compound, space group, functional, avg. distance from Rb to its 10 NNs [angstrom]
RbTl3Ga4Se4Te4, C222, DFT-PBEsol, 3.481